Computed values

- clean GaN (11-20), reaction GaCl3(g) → GaCl2* + Cl* (dissociative adsorption; GaCl2 goes to the Ga atom and Cl to the N atom) at two bonded surface atoms (bare Ga and bare N), 1.14 nm² cell: transition-state theory on HSE06-D3(BJ)//r²SCAN+rVV10 (remark: r2SCAN+rVV10 missed its lab check on barriers; a lower path may exist; its electronic state is in doubt) log10 r (r in s⁻¹ per free site), from the gas phase at 1 Torr and 1100 °C 0.3, log10 of the rate constant in s⁻¹ from the adsorbed state at 700 °C -5.2, log10 of the rate constant in s⁻¹ from the adsorbed state at 900 °C -2.0, log10 of the rate constant in s⁻¹ from the adsorbed state at 1100 °C 0.3
- β-Si3N4 (P63/m), Fe incorporated on the Si sublattice (Fe_Si): DD-RSH-CAM (remark: this method missed its lab check on levels) emission FWHM at room temperature for hole capture in charge state -2 0.67 eV
- gas-phase reaction Zr(CH3O)(MeCp)2(CH3) → Zr(CH3O)(MeCp)(CH3) + MeCp: optB88-vdW//PBE0-D3(BJ) (remark: not checked against measurements) enthalpy change for the reaction at 298 K 369.7 kJ/mol
- gas-phase reaction Al(CH3)Br2 → AlBr + CH3Br: ωB97M-V//PBE0-D3(BJ) (remark: not checked against measurements) enthalpy change for the reaction at 298 K 272.9 kJ/mol
- gas-phase ion-pair formation e⁻ + Nb(NtBu)F2 → NbF2⁻ + NtBu⁺ (rearranged) + e⁻: B2GP-PLYP-D3(BJ)//ωB97X-D3(BJ) (remark: not checked against measurements) thermochemical threshold at 0 K 10.48 eV
- gaseous (hexafluoroacetylacetonato)(vinyltrimethylsilane)copper (Cu(hfac)(vtms)), C atom (bonded to 3 H and Si; one of 3 alike), isolated molecule: r²SCAN+rVV10 carbon–hydrogen bond length 1.09 angstrom, carbon–silicon bond length 1.87 angstrom
- diamond-cubic Ge (Fd-3m), H in an interstitial position (H_i), charge +1: HSE06 (remark: rough, as an atom is too loosely held to be harmonic) k_stretch(H–Ge) for the 2 nearest Ge atoms 5.9 eV/Å², H–Ge stretching force constant for the 3rd to 8th nearest Ge atoms 0.4 eV/Å²
- layered hexagonal (held flat) AlN with Mg on 33.3% of the cation sites and V on 16.7% of the cation sites, stress-free, one quasi-random Al24Mg16V8N48 cell: r2SCAN (remark: not checked against measurements) unit-cell parameter a 3.397 angstrom, lattice constant c 4.174 angstrom
- reaction SiCl2N(C(CH3)(NCH3))(CH3)* → Me-amd* + SiCl2* on Ni/Si-terminated NiSi(010) (axes b < a < c), Me-amd: N,N'-dimethylacetamidinate: r²SCAN+rVV10//rev-vdW-DF2 (remark: not checked against measurements) Δ_rE for separately adsorbed species -0.77 eV
- amorphous indium gallium zinc oxide with an atomic ratio of In:Ga:Zn = 1:1:4, In atom (bonded to 5 O; 3.57 Å from the defect) at interstitial H (charge -1; as H on metal; nearest metals Ga at 1.5 Å, Ga at 2.3 Å, Zn at 2.5 Å, Zn at 3.0 Å and Ga at 3.1 Å): LAK on r²SCAN geometries (remark: such values missed their lab check, which had only other elements; a learned potential made the glass; usually not the lowest form at this charge) ¹¹⁵In nuclear quadrupole coupling constant (C_Q) -224 MHz
- substitutional aluminum on an ruthenium site in a-Ru72B28, mean over sites: PBEsol on r²SCAN geometries (remark: not checked against measurements; a learned potential made the glass; some hops differ from the host atom's; sites were chosen for an easy hop of the host's atom) E_bind to an adjacent Ru vacancy (> 0 for attraction) 0.18 eV
- amorphous InGaZnO4 of low density (4.75 g/cm³), O atom (bonded to 3 In and 1 Ga; 2.74 Å from the defect) at an O vacancy holding two H (charge +2; as one H on metal and a hydroxyl; the missing O was bonded to 2 In, 1 Ga and 1 Zn; nearest metals Ga at 1.9 Å, In at 2.2 Å, In at 2.6 Å, Zn at 2.6 Å and Zn at 3.5 Å): HSE06 on r²SCAN geometries (remark: such values missed their lab check; a learned potential made the glass) C_Q(¹⁷O) 2.82 MHz